Computed values

- thallium lead iodide in Cmcm, +1.2% (001) biaxial strain: DFT-PBEsol hole effective mass (harmonic mean over directions) 0.673 m_e, energy relative to the unstrained structure 1.106 meV atom⁻¹, mean in-plane stress (negative in compression) 0.366 GPa
- SrPtSn2Ge in I4mm: DFT-HSE06 calculated band gap E_g 0.00 eV
- AgCl3Mg in R-3: DFT-HSE06 calculated band gap E_g 4.56 eV
- AlOZr3 in Cmcm: DFT-r2SCAN N(E) within ~0.2 eV of E_F 0.504 states/eV per atom
- C8H12O4 in P-1: r2SCAN+D3(BJ) (remark: doubtful) electron effective mass m* 4.47 m_e
- BIn3N4 in Imm2: PET-OMat-S (machine-learned potential) mean atomic volume 13.8 Å^3/atom
- CN3Nb3Ti in R3m, -3% (10-10) biaxial strain: PET-MAD-S 1.6 (machine-learned potential) mean atomic volume 10.4 Å^3/atom
- C7Si4Ti3 in R3m: WC hole effective mass (harmonic mean over directions) 0.780 m_e
- Ni7GaAs2 in I4/mmm: DFT-PBEsol N(E) within ~0.2 eV of E_F 0.457 states/eV per atom
- HfNbTe4 in P-3m1: DFT (LDA) (remark: doubtful: it includes the strain energy of another functional's geometry) E_form -0.59 eV per atom
- HfIr2Sc in P42/mmc, ε_[100] = +1.2%, uniaxial: DFT-PBEsol (remark: doubtful: the cells may differ in a second way, such as a distortion that only some of them made, so their differences needn't come from the stated change) N(E) within ~0.4 eV of E_F 0.584 states/eV per atom
- GeLa2Ni4Sb3 in P-4m2: SevenNet-0 (machine-learned potential) mean atomic volume 19.6 Å^3/atom
- Ba3O5Sn in P-43m: DFT-PBEsol lowest zone-center optical phonon frequency (negative if imaginary) 59.38 1/cm
- FeMn2Pb3 in Cmmm: DFT (LDA) (remark: doubtful: the result may have an error that comes from the set-up or the analysis) magneto-crystalline anisotropy energy per atom (positive values indicate an easy axis) 0.610 meV atom⁻¹, K_u 5.300 MJ/m³
- CuGaTi2S6 in R3: MACE-MPA-0 (machine-learned potential) (remark: without LO-TO splitting) maximum zone-center phonon frequency (no LO-TO splitting) 341 1/cm
- C5Si3TaTi in P3m1: MACE-MPA-0 (machine-learned potential) Hill shear modulus 86.35 GPa, modulus of elasticity (Hill average) 224.2 GPa, stiffness matrix element C11 323.1 GPa, stiffness matrix element C12 122.5 GPa, stiffness matrix element C13 103.6 GPa, stiffness matrix element C33 358.6 GPa